Calculations on Li2TaNbO6 in R3 with LDA yield a volume of 10 Å³/atom. With GW (G0W0@PBE), we obtain for tetragonal scandium tantalate in P-4m2, no. 115 a calculated smallest direct gap of 4.314 eV. With PBE, we obtain for tetragonal titanium monofluoride in P4_2/mmc, no. 131 (at 10 GPa) a density of states within about 0.2 eV of the Fermi level of 0.977 states/eV per atom. With LAK, we obtain for tetragonal SrPbH4 in P4/nmm, no. 129 (remark: doubtful: it includes the strain energy of another functional's geometry) a formation energy of -0.2 eV/atom. Calculations on cubic AsTe in Fm-3m, no. 225 (+1% biaxial strain parallel to (111)) with PBE yield a volume of 26 Å³/atom. With PBE+D3(BJ), we obtain for beta-indium monoselenide (-1.5% biaxial strain parallel to (0001)) a lowest optical phonon at the zone centre (negative if imaginary) of 15.66 cm⁻¹. With PBEsol, we obtain for cubic strontium fluoride (+1.2% biaxial strain parallel to (110)) a lowest optical phonon at the zone centre (negative if imaginary) of 201.2 cm⁻¹ and a mean electronic relative permittivity of 2.270. When unstrained SrF2 (fluorite, Fm-3m) is measured, the electronic permittivity is 2.07 (80 K). Calculations on YSc7N8 in P2/m with revPBE yield a formation energy of -2.0 eV/atom.